Formula	Case	Functional	Remark	Initial-state contribution to the Ga 1s binding energy shift from the average over Ga atoms in the defect-free film [eV]	Initial-state chemical shift of the Ga 1s XPS binding energy from the same atom's defect-free value [eV]
amorphous In-Ga-Zn oxide (In:Ga:Zn = 1:3:6)	Ga atom (bonded to 4 O; 3.28 Å from the defect) at an O vacancy holding one H (charge -1; as H on metal; the missing O was bonded to 1 Ga and 3 Zn; nearest metals Zn at 1.5 Å, Ga at 1.7 Å, Zn at 2.0 Å, Zn at 2.3 Å and Ga at 3.5 Å)	r²SCAN	not checked against measurements; a learned potential made the glass; metals trap two of the electrons, and in HSE06 such forms are almost never as stable as charge +1; without the cell's charged background, about 0.2 eV higher per unit of positive charge; with the core hole its sign may differ	-0.24	-0.04
non-crystalline Ga-Zn oxide of metal composition Ga:Zn = 1:1	Ga atom (bonded to 4 O; 3.77 Å from the defect) at an O vacancy (charge +2; the missing O was bonded to 2 Ga and 1 Zn; nearest metals Ga at 1.7 Å, Ga at 2.0 Å, Zn at 2.3 Å, Ga at 2.6 Å and Ga at 2.7 Å)	r²SCAN	not checked against measurements; a learned potential made the glass; without the cell's charged background, about 0.2 eV higher per unit of positive charge; with the core hole its sign may differ	0.28	0.41
a-InGaZnO (In:Ga:Zn = 2:3:1)	Ga atom (bonded to 4 O; 2.78 Å from the defect) at an O vacancy holding one H (charge -1; as H on metal; the missing O was bonded to 3 In and 1 Ga; nearest metals Ga at 2.0 Å, In at 2.3 Å, In at 2.3 Å, In at 2.4 Å and Ga at 2.8 Å)	r²SCAN	not checked against measurements; a learned potential made the glass; it may ionize in a larger cell; metals trap two of the electrons, and in HSE06 such forms are almost never as stable as charge +1; includes a lasting rearrangement of the glass; without the cell's charged background, about 0.2 eV higher per unit of positive charge; with the core hole its sign may differ	-0.26	-0.01
amorphous In-Ga-Zn oxide (In:Ga:Zn = 1:4:1)	Ga atom (with a share of the trapped electrons; neighbours O at 1.94, 1.94, 1.95 and 2.22 Å; nearest metal Ga at 2.42 Å; 1.72 Å from the defect) at an O vacancy (charge 0; the missing O was bonded to 3 Ga; nearest metals Ga at 1.2 Å, Ga at 1.7 Å, Ga at 3.0 Å, Zn at 3.1 Å and Ga at 3.5 Å)	r²SCAN	not checked against measurements; a learned potential made the glass; with the core hole its sign may differ	-0.20	-0.03
non-crystalline Ga-Zn oxide of metal composition Ga:Zn = 1:2	Ga atom (bonded to 4 O; 3.92 Å from the defect) at an O vacancy with one H 3.9 Å away (charge -1; as H on metal; the missing O was bonded to 4 Zn; the metals nearest to the vacant site are Zn at 1.6 Å, Zn at 1.8 Å, Zn at 1.9 Å, Zn at 2.1 Å and Zn at 2.9 Å)	r²SCAN	not checked against measurements; a learned potential made the glass; it may ionize in a larger cell; metals trap two of the electrons, and in HSE06 such forms are almost never as stable as charge +1; without the cell's charged background, about 0.2 eV higher per unit of positive charge; with the core hole its sign may differ	-0.14	0.45
Ga₂O₃ (amorphous)	Ga atom (bonded to 4 O; 3.55 Å from the defect) at an O vacancy (charge 0; the missing O was bonded to 3 Ga; nearest metals Ga at 1.4 Å, Ga at 1.7 Å, Ga at 2.5 Å, Ga at 3.3 Å and Ga at 3.4 Å)	r²SCAN	not checked against measurements; a learned potential made the glass; with the core hole its sign may differ	0.28	0.12
amorphous In-Ga-Zn oxide (In:Ga:Zn = 3:2:1)	Ga atom (bonded to 4 O; 3.36 Å from the defect) at an O vacancy holding two H (charge +2; as one H on metal and a hydroxyl; the missing O was bonded to 2 In, 1 Ga and 1 Zn; nearest metals Zn at 1.8 Å, Ga at 1.9 Å, In at 2.8 Å, In at 2.8 Å and In at 3.2 Å)	r²SCAN	not checked against measurements; a learned potential made the glass; without the cell's charged background, about 0.2 eV higher per unit of positive charge; with the core hole its sign may differ	-0.04	0.05
non-crystalline Ga-Zn oxide of metal composition Ga:Zn = 5:1	Ga atom (bonded to 5 O; 3.85 Å from the defect) at interstitial H (charge +1; as a hydroxyl; nearest metals Ga at 2.3 Å, Ga at 2.4 Å, Ga at 2.7 Å, Ga at 2.9 Å and Ga at 3.1 Å)	r²SCAN	not checked against measurements; a learned potential made the glass; without the cell's charged background, about 0.2 eV higher per unit of positive charge; with the core hole its sign may differ	-0.04	-0.04
amorphous In-Ga-Zn oxide (In:Ga:Zn = 1:3:2)	Ga atom (bonded to 4 O; 2.82 Å from the defect) at interstitial H (charge +1; as a hydroxyl; nearest metals Zn at 2.4 Å, In at 2.5 Å, Zn at 2.6 Å, Ga at 2.8 Å and Zn at 3.5 Å)	r²SCAN	not checked against measurements; a learned potential made the glass; without the cell's charged background, about 0.2 eV higher per unit of positive charge; with the core hole its sign may differ	-0.04	0.15
a-InGaZnO (In:Ga:Zn = 1:2:1)	Ga atom (bonded to 6 O; 3.96 Å from the defect) at an O vacancy holding one H (charge +1; as H on metal; the missing O was bonded to 2 Ga and 1 Zn; nearest metals Ga at 1.7 Å, Zn at 2.2 Å, Ga at 2.9 Å, Ga at 3.0 Å and Zn at 3.3 Å)	r²SCAN	not checked against measurements; a learned potential made the glass; includes a lasting rearrangement of the glass; without the cell's charged background, about 0.2 eV higher per unit of positive charge; with the core hole its sign may differ	-0.34	-0.14
non-crystalline In-Ga oxide of metal composition In:Ga = 1:2	Ga atom (neighbours O at 1.84, 1.86, 1.86 and 1.89 Å; nearest metal Ga at 3.22 Å; 2.24 Å from the defect) at interstitial H (charge +1; as a hydroxyl; nearest metals Ga at 2.2 Å, Ga at 2.4 Å, Ga at 2.5 Å, In at 2.9 Å and Ga at 3.3 Å)	r²SCAN	not checked against measurements; a learned potential made the glass; without the cell's charged background, about 0.2 eV higher per unit of positive charge; with the core hole its sign may differ	0.14	0.52
amorphous In-Ga oxide (In:Ga = 1:1)	Ga atom (bonded to 4 O; to 5 O without the defect; 3.35 Å from the defect) at interstitial H (charge -1; as H on metal; nearest metals In at 1.8 Å, In at 2.1 Å, In at 3.1 Å, Ga at 3.3 Å and Ga at 3.3 Å)	r²SCAN	not checked against measurements; a learned potential made the glass; usually not the lowest form at this charge; includes a lasting rearrangement of the glass; without the cell's charged background, about 0.2 eV higher per unit of positive charge; with the core hole its sign may differ	-0.19	0.04